Computed values

[GGA-PBEsol] NiCoMn₂ (space group P4/mmm): formation energy = 0.0 eV/atom
[SevenNet-l3i5 (machine-learned potential)] molybdenum mononitride (space group I4/mmm) (remark: doubtful: it includes the strain energy of another functional's geometry): formation energy = -0.1 eV/atom; vs experimental value: MoN (phase not stated): formation enthalpy = -70 kJ/mol
[GGA-PBEsol] CrBaSTe (space group Pmm2): formation energy = -1.0 eV/atom
[PBE+D4+SOC] CsCl-type cesium bromide (remark: doubtful: it includes the strain energy of another functional's geometry): formation energy = -1.9 eV/atom; vs experimental value: formation enthalpy = -97.64 kcal/mol (298 K)
[r²SCAN] Sc4AlGaN6 (space group C2/m): formation energy = -1.7 eV/atom
[GGA-PBEsol] Cs2Nb2I3Br3 (space group Amm2) (remark: doubtful: it includes the strain energy of another functional's geometry): formation energy = -1.1 eV/atom
[GGA-PBEsol] Co₃Ta₃Ge₂Si (space group P6̄): formation energy = -0.5 eV/atom
[PET-OMat-S (machine-learned potential)] ordered CGe₂.₅Si₂.₅ (space group P3m1): formation energy = 0.4 eV/atom
[SevenNet-0 (machine-learned potential)] ordered Sc₀.₈In₀.₂N (space group R3̄m): formation energy = -1.5 eV/atom
[GGA-PBEsol] Be₃Cd₃S₅Te (space group P3m1): formation energy = -0.6 eV/atom
[GGA-PBEsol] Ta₅B₆ (space group Cmmm): formation energy = -0.8 eV/atom
[WC] ordered InP₀.₅As₀.₅ (space group R3m): formation energy = -0.2 eV/atom